Calculated properties

Calculations on a neutral Al vacancy (V_Al) in cubic Al3Pu (32 atoms per supercell) with DFT-PBEsol (remark: not the ground state) yield a D(E) averaged from about 0.4 eV below to about 0.4 eV above EF of 1.636 states/eV per atom, a spin polarization ratio near the Fermi energy of 67.86 %, a total magnetic moment per cell of 43.83 μ_B and a largest atomic spin magnetic moment of 4.825 μ_B.
With DFT-PBEsol, we obtain for a neutral Sc-on-Cu antisite in Sc2PdCu (P4/mmm) (32-atom cell, from the pure elements) an energy of formation of 1.56 eV.
With HISS, we obtain for the (010) surface of Cu2HgIn2S5 (Cm, no. 8) (3.9 Å thick layer) a valence band maximum below the vacuum level of 5.99 eV.
Calculations on Ba3Fe2O9Zn (P-3m1, no. 164) with SevenNet-0 (machine-learned potential) yield an elastic stiffness constant C44 of 38.10 GPa, a largest normal-mode wavenumber at the simulation cell's Brillouin-zone center of 435.6 cm^-1, a Poisson's ratio from the Hill-averaged bulk and shear moduli of 0.333, a longitudinal wave speed cL in a polycrystal of 5.363 km/s, a S-wave velocity of the polycrystalline material of 2.683 km/s and a Debye characteristic temperature from elastic data of 378.6 K.
Calculations on AsBGeSi (P-4, no. 81) with PET-OMat-S (machine-learned potential) yield a formation energy per atom of 0.01 eV per atom.
Calculations on the (11-20) surface of CoH6K2Mg (P-3m1, no. 164) (8.6 Å thick layer) with hybrid DFT (HSE06) yield a D(E) averaged from about 0.2 eV below to about 0.2 eV above EF of 0.272 states/eV per atom.
Calculations on Ba5As2P (Ama2) with PET-MAD-S 1.6 (machine-learned potential) (remark: doubtful: the cell and its end members may not have kept one structure) yield a ΔH_mix relative to Ba5As3 (P63/mcm) and Ba5P3 (P63/mcm) of 2.081 meV/atom.
Calculations on the (101) surface of Hg2S4Si (I-42m, no. 121) (15.1 Å thick layer) with HSEsol (remark: doubtful: it includes the strain energy of another functional's geometry) yield a specific surface energy of 0.16 J/m2.
Calculations on Br6Cs2Ge (Fm-3m, no. 225) with DFT-PBEsol yield an average electron effective mass of 0.36 m_e.
With hybrid DFT (HSE06), we obtain for the (100) surface of Ag3Pd (Pmmn, no. 59) (4.7 Å thick layer) a workfunction of 4.68 eV.
Calculations on Au substituting for Ti (Au_Ti) in AlCTi3 (C2/m, no. 12) (on 1 of 21 sublattice sites) with hybrid DFT (HSE06) yield an energy of substitution of 2.28 eV.
Calculations on Al3As3In2P2 (C2, no. 5) with DFT-PBEsol yield a B0 of 71 GPa.